Calculated properties

| crystal | system | functional | remark | segregation-induced change in GB specific resistance [fΩ m²] | AR [fΩ m²] | mean electron reflectivity [%] | areal Landauer conductance [×10¹⁵ S/m²] |
|---|---|---|---|---|---|---|---|
| Sc at the Σ11 (113)[1-10] symmetric tilt grain boundary in fcc Cu | substituting for Cu, 4.72 solute atoms per nm² | r2SCAN + Landauer transport | this method missed its lab check on pure metals' clean boundaries; may not be converged | 0.439 | 0.504 | 36.4 | 0.7214 |
| CsCl-type NiAl bicrystal with Sn-for-Al substitution at its Σ5 (310)[001] symmetric tilt boundary | solute coverage 1.29 atoms/nm² | PBEsol + Landauer transport | the same calculation in r2SCAN missed its lab check on pure metals' clean boundaries; may not be converged | 0.036 | 0.592 | 37.3 | 0.6307 |
| Si at the Σ7 (0001) twist grain boundary in hcp Ru | substituting for Ru, 0.75 solute atoms per nm² | PBEsol + Landauer transport | the same calculation in r2SCAN missed its lab check on pure metals' clean boundaries; may not be converged | 0.012 | 0.637 | 51.6 | 0.8107 |
| Si at the symmetric Σ11 (113)[1-10] tilt GB in face-centered cubic Ir | Ir-site substitution, solute areal density 1.17 nm⁻² | LAK + Landauer transport | the same calculation in r2SCAN missed its lab check on pure metals' clean boundaries; may not be converged | 0.077 | 0.375 | 42.9 | 1.144 |
| C at the symmetric Σ11 (113)[1-10] tilt GB in face-centered cubic Rh | interstitial, 1.19 solute atoms/nm² | r2SCAN + Landauer transport | this method missed its lab check on pure metals' clean boundaries | 0.014 | 0.208 | 32.9 | 1.584 |
| Cu at the Σ13(510)[001] symmetric tilt GB in bcc Mo | interstitial, 3.95 solute atoms/nm² | PBEsol + Landauer transport | the same calculation in r2SCAN missed its lab check on pure metals' clean boundaries; may not be converged | 0.124 | 0.684 | 46.5 | 0.6803 |
| interstitial N at the Σ5(310)[001] STGB in CsCl-type RuAl | solute coverage 1.18 atoms/nm² | LAK + Landauer transport | the same calculation in r2SCAN missed its lab check on pure metals' clean boundaries | 0.3 | 2.86 | 78.8 | 0.2756 |